At the r2SCAN+rVV10 level, Ba3AlAs3 (Pnma, no. 62) shows an electron effective mass of 0.39 m₀.
At the r2SCAN+rVV10 level, Bi2Se2Cl7 (P4/n) shows an electron effective mass of 16.00 m₀.
According to r2SCAN+rVV10, Rb3Ho2TmTe6 (C2/m, no. 12) has an electron effective mass of 0.47 m₀.
At the r2SCAN+U level, InCrMo2O8 (P-3m1, no. 164) shows an electron effective mass of 2.10 m₀.
According to r2SCAN+rVV10, Rb3Ba2NpSe6 (C2/m, no. 12) has an electron effective mass of 6.80 m₀.
According to r2SCAN+U, Y2V2O7 (Fd-3m, no. 227) has an electron effective mass of 0.61 m₀.
According to r2SCAN+U, FrGdW2O8 (C2/c) has an electron effective mass of 3.40 m₀.
According to r2SCAN meta-GGA, Mg2NbPd3Sb3 (Cc) has an electron effective mass of 1.30 m₀.